Q: What does r2SCAN meta-GGA give for an In atom (bonded to 6 O; 3.63 Å from the defect) at an O vacancy holding one H (charge -1; as H on metal; the missing O was bonded to 1 In and 3 Ga; nearest metals Ga at 2.0 Å, Ga at 2.2 Å, Ga at 2.5 Å, In at 2.5 Å and In at 2.9 Å) in amorphous InGaZnO4 (remark: not checked against measurements; a learned potential made the glass; metals trap two of the electrons, and in HSE06 such forms are almost never as stable as charge +1; without the cell's charged background, about 0.2 eV higher per unit of positive charge; with the core hole its sign may differ)?
A: The initial-state In 1s core-level shift (CLS) from the mean In binding energy in the defect-free film is -0.62 eV and the initial-state In 1s core-level binding energy shift relative to the same atom in the defect-free structure is 0.03 eV.

Task: estimate the r2SCAN meta-GGA result for an In atom (bonded to 5 O; 2.70 Å from the defect) at an O vacancy holding two H (charge +2; as one H on metal and a hydroxyl; the missing O was bonded to 4 In; nearest metals In at 2.1 Å, In at 2.5 Å, In at 2.8 Å, In at 2.9 Å and In at 3.5 Å) in non-crystalline In₂O₃ (remark: not checked against measurements; a learned potential made the glass; without the cell's charged background, about 0.2 eV higher per unit of positive charge; with the core hole its sign may differ).
Answer: initial-state In 1s core-level shift (CLS) from the mean In binding energy in the defect-free film 0.58 eV and initial-state In 1s core-level binding energy shift relative to the same atom in the defect-free structure 0.55 eV

Q: What does r2SCAN meta-GGA give for an In atom (bonded to 5 O; 3.14 Å from the defect) at an O vacancy (charge 0; the missing O was bonded to 2 In and 1 Ga; nearest metals Ga at 1.6 Å, In at 1.8 Å, In at 1.9 Å, In at 3.1 Å and Ga at 3.3 Å) in amorphous InGaZnO_x (In/Ga/Zn molar ratio 4/2/3) (remark: not checked against measurements; a learned potential made the glass; with the core hole its sign may differ)?
A: The initial-state In 1s core-level shift (CLS) from the mean In binding energy in the defect-free film is 0.21 eV and the initial-state In 1s core-level binding energy shift relative to the same atom in the defect-free structure is 0.04 eV.

Q: What does r2SCAN meta-GGA give for an In atom (bonded to 5 O; to 4 O without the defect; 3.71 Å from the defect) at an O vacancy holding two H (charge 0; as two H on metals; the missing O was bonded to 4 In; nearest metals In at 2.2 Å, In at 2.2 Å, In at 2.2 Å, In at 2.3 Å and In at 3.7 Å) in amorphous InGaZnO_x (In/Ga/Zn molar ratio 4/1/1) (remark: not checked against measurements; a learned potential made the glass; includes a lasting rearrangement of the glass; with the core hole its sign may differ)?
A: The initial-state In 1s core-level shift (CLS) from the mean In binding energy in the defect-free film is -0.10 eV and the initial-state In 1s core-level binding energy shift relative to the same atom in the defect-free structure is -0.05 eV.

Q: What does r2SCAN meta-GGA give for an In atom (bonded to 5 O; 2.09 Å from the defect) at an O vacancy (charge +2; the missing O was bonded to 3 In and 1 Zn; nearest metals In at 2.1 Å, In at 2.4 Å, Zn at 2.5 Å, In at 2.8 Å and Zn at 3.1 Å) in amorphous In-Ga-Zn oxide (In:Ga:Zn = 2:1:1) (remark: not checked against measurements; a learned potential made the glass; includes a lasting rearrangement of the glass; without the cell's charged background, about 0.2 eV higher per unit of positive charge; with the core hole its sign may differ)?
A: The initial-state In 1s core-level shift (CLS) from the mean In binding energy in the defect-free film is -0.19 eV and the initial-state In 1s core-level binding energy shift relative to the same atom in the defect-free structure is -0.14 eV.

Task: estimate the r2SCAN meta-GGA result for an In atom (bonded to 5 O; 2.47 Å from the defect) at an O vacancy (charge 0; the missing O was bonded to 2 In and 2 Zn; nearest metals Zn at 1.7 Å, In at 1.8 Å, In at 2.5 Å, Zn at 2.6 Å and Zn at 3.5 Å) in amorphous InGaZnO_x (In/Ga/Zn molar ratio 1/1/2) (remark: not checked against measurements; a learned potential made the glass; with the core hole its sign may differ).
Answer: initial-state In 1s core-level shift (CLS) from the mean In binding energy in the defect-free film 0.24 eV and initial-state In 1s core-level binding energy shift relative to the same atom in the defect-free structure 0.10 eV

Q: What does r2SCAN meta-GGA give for an In atom (bonded to 5 O; 3.28 Å from the defect) at an O vacancy (charge +2; the missing O was bonded to 3 In and 1 Zn; nearest metals In at 2.5 Å, In at 2.5 Å, In at 2.6 Å, Zn at 2.7 Å and In at 3.3 Å) in amorphous In-Ga-Zn oxide (In:Ga:Zn = 10:1:1) (remark: not checked against measurements; a learned potential made the glass; without the cell's charged background, about 0.2 eV higher per unit of positive charge; with the core hole its sign may differ)?
A: The initial-state In 1s core-level shift (CLS) from the mean In binding energy in the defect-free film is -0.13 eV and the initial-state In 1s core-level binding energy shift relative to the same atom in the defect-free structure is -0.25 eV.